Simulation summary

amorphous In-Ga-Zn oxide (In:Ga:Zn = 2:1:1), In atom (bonded to 5 O at 2.05 to 2.48 Å), defect-free, quenched sample 4
functional: r2SCAN with semicore states
remark: such values missed their lab check, which had only other elements; a learned potential made the glass
¹¹⁵In nuclear quadrupole coupling constant (C_Q): -324 MHz

gas-phase ion-pair formation e⁻ + AlMe(Me-amd) → Al(Me-amd)⁺ + CH3⁻ + e⁻, Me-amd: N,N'-dimethylacetamidinato
functional: B2GP-PLYP-D3(BJ)//ωB97X-D3(BJ)
remark: not checked against measurements
thermochemical onset at 0 K: 8.53 eV

the bcc Mo(110) / about 7 Å of melt-quenched MoO2 / bcc W(110) junction, the lowest in energy of 3 small samples, listed from the bottom up, strained by up to 0.3%, close-packed rows parallel
functional: r2SCAN + Landauer transport
remark: this method missed its lab check on sharp joins of pure metals; a learned potential made the glass; the film has reacted with the leads
spin-up resistance-area product: 28.0 fΩ m²
spin-down RA product: 20.2 fΩ m²

baddeleyite-type hafnia, Au_Hf center, charge +2, spin 1/2, about C1 symmetry, nucleus: Au with 6 O at 1.96 to 2.07 Å, part of the defect, 2.86 Å from the atom with the most spin
functional: DFT-HSE06
remark: transition-metal guests' couplings missed their lab check
smallest-magnitude principal value of the ¹⁹⁷Au hyperfine tensor: -3.05 MHz
A(¹⁹⁷Au) principal value (second largest in magnitude): -3.27 MHz
¹⁹⁷Au principal hyperfine coupling constant of largest magnitude: -3.49 MHz
core-polarization part of the isotropic ¹⁹⁷Au hyperfine coupling: -0.11 MHz

isolated neutral Ca–Ru diatomic system, μ < 0 if Ru is δ−, lowest-energy electronic solution found
functional: scalar-relativistic r2SCAN
μ(R = 2 Å): -4.48 D

amorphous Al2O3 with 7.2 OH per nm², reaction OH* + BuCCH → C6H9* + H2O (BuCCH = 1-hexyne), 1.11 nm² cell
functional: optB88-vdW//r2SCAN+rVV10
remark: r2SCAN+rVV10 missed its lab check on barriers; one patch of a glass that a learned potential made; the slab has a lower form
apparent activation energy relative to the separated reactants: 0.33 eV

Al(N(CH3)2)F* → Al(N(CH3)2)* + F* on the Al/Ni-terminated NiAl(110) surface
functional: rev-vdW-DF2
d(Al–F) at the transition state for the bond being cleaved: 2.73 angstrom
TS imaginary mode frequency with a frozen slab (absolute value): 78 cm⁻¹
total net Bader charge of the adsorbed species in the TS geometry: 0.01 e
change in forward activation energy on including zero-point energy: -0.04 eV

α-Ga2O3 (space group R-3c), interstitial W
functional: r2SCAN with HSE06 band edges
remark: a lower state may be missing; a further charge may be stable
most positive stable charge: 6 e
lowest thermodynamically stable charge state: 1 e

aqueous reaction with reactants H2O and SiH(OH)(GeH3)(SiH3) and products Si(OH)2(GeH3)(SiH3) and H2, 1 molar in pure water, molecules treated as undissociated, explicit solvent omitted
functional: PBE0-D3(BJ)/SMD//B3LYP-D4
remark: checked against only a few measurements
change in Gibbs energy on reaction at 25 °C: -66.7 kJ/mol

a-SiO2 with a surface OH coverage of 4.1 per nm², reaction O-[C4H12NSi]* + MoOCl4 → O-MoCl4(O[C4H12NSi])* at a full inhibitor layer of bis(dimethylamino)dimethylsilane (bound by SiMe2(NMe2)2 + H* → SiC4H12N* + C2H7N; 2.1 per nm²), slab cell with a surface area of 1.45 nm²
functional: optB88-vdW//r2SCAN+rVV10
remark: not checked against measurements; one patch of a glass that a learned potential made; the adsorbed precursor is ionized, so this holds only at about one per cell; the slab has a lower form
activation energy E_a referenced to the adsorbed state: 2.23 eV

silicon (Si), nearest-neighbor V_Si–B_Si pair, energetically preferred configuration in each charge state
functional: DFT-HSE06
remark: the spin is unsure
min eig(P_ij), elastic dipole tensor, q = -1, E_F − E_VBM = 0 (positive for expansion): -15.1 eV
intermediate principal value of the elastic dipole tensor (positive = expansive) for charge state -1, Fermi level at the VBM: -15.1 eV
maximum eigenvalue of the elastic dipole tensor P_ij for q = -1 and E_F = E_VBM (positive = expansive): -8.2 eV

reaction CH3C(CH)CHC(CH2)CH3* + O* → CH3C(CH)CHC(CH)CH3* + OH* on the Ru(10-15) surface
functional: r2SCAN+rVV10//rev-vdW-DF2
remark: the same calculation in rev-vdW-DF2 missed its lab check
activation barrier with respect to the separately adsorbed reactants: 1.59 eV